Task: estimate the LDA result for anatase-type zirconia ((110) in-plane biaxial strain of -1%) (remark: doubtful).
Answer: harmonic mean of the directional hole effective masses 1.673 m_e

Q: What does PBE+D3(BJ) give for Cu2GaAlTe4 (I-4) (+2.4% uniaxial strain along [100])?
A: The harmonic mean of the directional hole effective masses is 0.115 m_e.

Q: What does revTPSS give for KLaZr2O6 (I-42m)?
A: The harmonic mean of the directional hole effective masses is 1.314 m_e.

Task: estimate the GLLB-SC result for HfZrTi2O8 (C222) ((100) in-plane biaxial strain of +2%) (remark: doubtful).
Answer: harmonic mean of the directional hole effective masses 4.272 m_e

Task: estimate the PBEsol result for CaCN2 (R-3m) (+1% biaxial strain in the (0001) plane).
Answer: harmonic mean of the directional hole effective masses 0.830 m_e, strain energy 0.958 meV/atom and average in-plane stress (σxx + σyy)/2 (tensile > 0) 1.097 GPa

Task: estimate the PBEsol result for MgInAlO4 (R3m) (at 4.5 GPa).
Answer: harmonic mean of the directional hole effective masses 2.442 m_e

Q: What does LDA give for Mo2SSeTe2 (Cm) (strained +6.75% in shear between [100] and [010])?
A: The harmonic mean of the directional hole effective masses is 1.344 m_e.

Q: What does PBE give for GeHf5N8 (Pm) (remark: doubtful)?
A: The harmonic mean of the directional hole effective masses is 1.669 m_e.

Q: What does PBE give for La3YO4Cl4 (I4mm) (remark: doubtful)?
A: The harmonic mean of the directional hole effective masses is 1.050 m_e.

Q: What does LDA give for orthorhombic tridymite (silica) (C2221) ([010] axis strained uniaxially by +2%) (remark: doubtful)?
A: The harmonic mean of the directional hole effective masses is 2.323 m_e.

Task: estimate the WC result for Ge2N2O (Cc).
Answer: harmonic mean of the directional hole effective masses 1.971 m_e

Q: What does PBEsol give for ScInAl2N4 (P2/m) (remark: doubtful)?
A: The harmonic mean of the directional hole effective masses is 0.538 m_e.

Q: What does r²SCAN give for ordered Zr0.5Ti0.5O2 (Pmmm) ([001] axis strained uniaxially by +1%)?
A: The harmonic mean of the directional hole effective masses is 2.334 m_e, the strain energy is 1.259 meV/atom and the uniaxial stress (tension positive) is 3.777 GPa.

Q: What does LDA give for Tl2BiAsSnS6 (P3)?
A: The harmonic mean of the directional hole effective masses is 0.865 m_e.

Q: What does LAK give for Pb2CO3Br2 (P4/mbm) (at 7.5 GPa)?
A: The harmonic mean of the directional hole effective masses is 0.702 m_e.

Q: What does LDA give for cubic BaZrO3 (Pm-3m) (+2.4% uniaxial strain along [111], other dimensions held) (remark: doubtful)?
A: The harmonic mean of the directional hole effective masses is 1.210 m_e.

Q: What does SCAN give for ordered Sc0.6Ga0.4N (R-3m) (lattice fixed to that of Sc3In2N5)?
A: The harmonic mean of the directional hole effective masses is 0.603 m_e.

Task: estimate the WC result for CaMg2PBi (P3m1).
Answer: harmonic mean of the directional hole effective masses 0.205 m_e

Task: estimate the PBE result for Ba2SrTi3O9 (P4mm) (under biaxial strain of +1.5% in the (100) plane, other dimensions fixed).
Answer: harmonic mean of the directional hole effective masses 1.354 m_e, strain energy 4.006 meV/atom and average in-plane stress (σxx + σyy)/2 (tensile > 0) 3.454 GPa

Q: What does PBE+D3(BJ) give for ordered Ga0.625Al0.375Se (P3m1) ((0001) in-plane biaxial strain of +1%)?
A: The harmonic mean of the directional hole effective masses is 0.277 m_e, the strain energy is 1.462 meV/atom and the average in-plane stress (σxx + σyy)/2 (tensile > 0) is 1.083 GPa.

Q: What does rev-vdW-DF2 give for chalcopyrite silver aluminum telluride ((001) in-plane biaxial strain of +1.6%)?
A: The harmonic mean of the directional hole effective masses is 0.240 m_e, the strain energy is 2.013 meV/atom and the average in-plane stress (σxx + σyy)/2 (tensile > 0) is 0.632 GPa.

Q: What does RPBE give for ZnAl2ZrN4 (Pm) (under an applied pressure of 9 GPa) (remark: doubtful)?
A: The harmonic mean of the directional hole effective masses is 1.988 m_e.

Q: What does revPBE give for PbCdS2O6 (Pm) ((001) in-plane biaxial strain of +1.5%)?
A: The harmonic mean of the directional hole effective masses is 1.520 m_e.

Task: estimate the PBE result for ordered Ge0.1875Si0.8125 (Cm) ((001) in-plane biaxial strain of -0.8%).
Answer: harmonic mean of the directional hole effective masses 0.197 m_e, strain energy 1.519 meV/atom and average in-plane stress (σxx + σyy)/2 (tensile > 0) -1.440 GPa

Task: estimate the PBEsol result for MgZrTiO5 (Amm2).
Answer: harmonic mean of the directional hole effective masses 3.122 m_e

Task: estimate the r²SCAN result for calcium orthogermanate (P21/c) (remark: doubtful).
Answer: harmonic mean of the directional hole effective masses 7.433 m_e

Task: estimate the PBE+D3(BJ) result for W4Se7Te (Cm) (+1.6% uniaxial strain along [010]).
Answer: harmonic mean of the directional hole effective masses 0.846 m_e, strain energy 2.810 meV/atom and uniaxial stress (tension positive) 2.749 GPa

Task: estimate the r²SCAN result for Cs3ZnBr5 (I4/mcm) (remark: doubtful).
Answer: harmonic mean of the directional hole effective masses 2.188 m_e

Task: estimate the LDA result for Sr2HfZrO6 (I4/m) ((001) in-plane biaxial strain of -0.8%) (remark: doubtful).
Answer: harmonic mean of the directional hole effective masses 0.740 m_e

Q: What does AM05 give for zinc-blende CuCl (F-43m)?
A: The harmonic mean of the directional hole effective masses is 0.789 m_e.
When it is measured, the hole mass is 1.8 m_e (single crystal).

Task: estimate the PBEsol result for K2TaSbO6 (P4/mmm) ([110] axis strained uniaxially by +3%) (remark: doubtful).
Answer: harmonic mean of the directional hole effective masses 1.190 m_e

Q: What does PBE give for ordered AlP0.875As0.125 (Cm)?
A: The harmonic mean of the directional hole effective masses is 0.310 m_e.